MACE-MPA-0 (machine-learned potential) predicts that the (110) surface of Y2PtAl (P4/mmm) (10.0 Å film) has a surface energy γ of 1.0 J m-2.

rev-vdW-DF2 gives the TeSe5(100) surface (C2, #5) (d_slab = 10.5 Å) (remark: doubtful: it includes the strain energy of another functional's geometry) a surface energy γ of 0.5 J m-2.

GGA-PBEsol predicts that the (10-10) surface of NbCu2 (P63/mmc) (8.4 Å film) has a surface energy γ of 2.2 J m-2.

MS1 gives the TlTaF6(11-20) surface (R-3m, #166) (d_slab = 7.8 Å) (remark: doubtful: it includes the strain energy of another functional's geometry) a surface energy γ of 0.1 J m-2.

PBEsol+D3(BJ) predicts that the BaAg2Sn2(100) surface (I4/mmm, #139) (d_slab = 9.6 Å) (remark: doubtful: it includes the strain energy of another functional's geometry) has a surface energy γ of 1.1 J m-2.

HSE predicts that the (010) surface of ZrTiN (C2/m) (6.3 Å film) (remark: doubtful: it includes the strain energy of another functional's geometry) has a surface energy γ of 2.4 J m-2.

r²SCAN gives the Ca2Pd6As3(10-10) surface (P-62m, #189) (d_slab = 12.6 Å) a surface energy γ of 0.9 J m-2.

GGA-PBEsol gives the (001) surface of V4W3 (I4/mmm) (10.6 Å film) a surface energy γ of 4.1 J m-2.

r²SCAN gives the (100) surface of InGa4As2Sb3 (I-4m2) (6.4 Å film) a surface energy γ of 0.6 J m-2.

HSE predicts that the MgZrN2(110) surface (I41/amd, #141) (d_slab = 4.7 Å) has a surface energy γ of 3.1 J m-2.

PET-MAD-S 1.6 (machine-learned potential) gives the Li2CaBr4(110) surface (C2/m, #12) (d_slab = 12.1 Å) a surface energy γ of 0.3 J m-2.

PET-OMat-S (machine-learned potential) gives the V3C2(010) surface (Cmcm, #63) (d_slab = 18.6 Å) a surface energy γ of 3.5 J m-2.